Calculated properties

Crystal; Space group; System; Functional; Remark; Formation energy E_f [eV]
Zn5MgO6; Pm; neutral Zn vacancy defect (v_Zn) (site 2 of 5), 24-atom cell, from the pure elements; AM05; doubtful: it includes the strain energy of another functional's geometry; 5.44
Ta3TiMg3N8; R-3m; neutral Ta-on-Mg antisite (Ta_Mg), 30-atom cell, from the pure elements; hybrid DFT (HSE06); doubtful: it includes the strain energy of another functional's geometry; -0.52
ordered CsBr0.6I0.4; C2/m; neutral interstitial I (I_i), 30-atom cell, from the pure elements; DFT (r2SCAN); -; 0.46
Ti2TaAl9; Fmmm; neutral H interstitial, 36-atom cell, from the pure elements; PET-MAD-S 1.6 (machine-learned potential); -; 0.37
ordered Cd0.25Zn0.75S0.5Se0.5; Pm; neutral Se vacancy defect (v_Se) (next to 4 Zn), 32-atom cell, from the pure elements; DFT-LDA; doubtful: it includes the strain energy of another functional's geometry; 4.09
Zr3Hf3CN5; Pmm2; neutral N vacancy defect (v_N) (site 5 of 5), 24-atom cell, from the pure elements; TM; -; 3.34
Zn4S3Se; Cm; neutral S vacancy (site 1 of 6), 32-atom cell, from the pure elements; hybrid DFT (HSE06); -; 3.95
WNb3HfC5; R3m; neutral C vacancy defect (v_C) (site 4 of 5), 40-atom cell, from the pure elements; r2SCAN+SOC; -; -0.28
ordered In0.125Ga0.625Al0.25N; C222; neutral N-on-Ga antisite (N_Ga) (site 2 of 3), 32-atom cell, from the pure elements; r2SCAN+SOC; doubtful: it includes the strain energy of another functional's geometry; 7.40
Ni5GeSi; P4/mmm; neutral Ni vacancy defect (v_Ni) (11-fold site), 28-atom cell, from the pure elements; hybrid DFT (HSE06); doubtful: it includes the strain energy of another functional's geometry; 1.41
Sr4Au5Ge3; Cm; neutral He interstitial, 36-atom cell, from the pure elements; DFT (r2SCAN); -; 1.03
NbBi3O7; C2221; neutral Nb vacancy defect (v_Nb), 44-atom cell, from the pure elements; SevenNet-l3i5 (machine-learned potential); -; 12.05
ordered BaIn3.5Al0.5; P-4m2; neutral Ba vacancy defect (v_Ba), 30-atom cell, from the pure elements; DFT (PBEsol); -; 2.97
ZrS2I2; C2/m; neutral I-on-S antisite (I_S) (site 1 of 2), 30-atom cell, from the pure elements; DFT-LDA; doubtful: it includes the strain energy of another functional's geometry; 0.65
Sn3AgAu4Sr2; P-4m2; neutral Sr vacancy defect (v_Sr), 30-atom cell, from the pure elements; hybrid DFT (HSE06); doubtful: it includes the strain energy of another functional's geometry; 3.35
Fe3PtNi4; I4/mmm; neutral Ni vacancy, 32-atom cell, from the pure elements; DFT (PBEsol); -; 1.90
perovskite NiLiH3; -; neutral B interstitial (B_i), 40-atom cell, from the pure elements; DFT (PBEsol); doubtful; 2.67
Hf6VSb2; P31m; neutral Hf-on-Sb antisite, 27-atom cell, from the pure elements; DFT (PBEsol); -; 2.88
Mo2WTe6; P-6m2; neutral Te vacancy defect (v_Te) (site 1 of 3), 36-atom cell, from the pure elements; optB88-vdW; doubtful: it includes the strain energy of another functional's geometry; 2.65
Ca2Zn3GaGe4; P-4m2; neutral Zn-on-Ge antisite (site 3 of 3), 30-atom cell, from the pure elements; DFT (r2SCAN); -; 0.27
Sc3SnO; Pm-3m; neutral O vacancy, 35-atom cell, from the pure elements; MACE-MPA-0 (machine-learned potential); -; 6.29
Y2Pd3RhGe4; P-4m2; neutral Pd vacancy (4-fold site), 40-atom cell, from the pure elements; SevenNet-0 (machine-learned potential); -; 1.41
Ta3Mo; P-1; neutral Mo vacancy, 32-atom cell, Ta-rich; DFT (PBEsol); -; 3.53
Rh2AsBi; P21/c; neutral Bi vacancy defect (v_Bi), 32-atom cell, from the pure elements; DFT (r2SCAN); -; 1.97
CdZn3STe3; Pmm2; neutral Cd vacancy, 32-atom cell, from the pure elements; DFT-LDA; doubtful: it includes the strain energy of another functional's geometry; 2.24
CuBaAsS4; I-4; neutral interstitial S (S_i), 28-atom cell, from the pure elements; hybrid DFT (HSE06); doubtful: it includes the strain energy of another functional's geometry; -0.30
In2Ni6N; Fm-3m; neutral Ni vacancy defect (v_Ni), 36-atom cell, from the pure elements; PET-OMat-S (machine-learned potential); -; 0.73
GaCsSe2; C2/c; neutral Ga vacancy defect (v_Ga), 32-atom cell, from the pure elements; PET-OMat-S (machine-learned potential); -; 3.07
MoZr2Mg; P4/mmm; neutral Mo-on-Mg antisite (Mo_Mg), 32-atom cell, from the pure elements; r2SCAN+SOC; doubtful: it includes the strain energy of another functional's geometry; 0.72
Cr4GeSe8; F-43m; neutral Se vacancy defect (v_Se) (3-fold site), 26-atom cell, from the pure elements; DFT (PBEsol); -; 2.12
AgMg2GeTe4; I-42m; neutral interstitial Mg (Mg_i), 32-atom cell, from the pure elements; DFT (PBEsol); -; -1.35
Al2Au2Sr; P4/nmm; neutral Al-on-Au antisite (Al_Au) (5-fold site), 40-atom cell, from the pure elements; OFR2; doubtful: it includes the strain energy of another functional's geometry; 1.04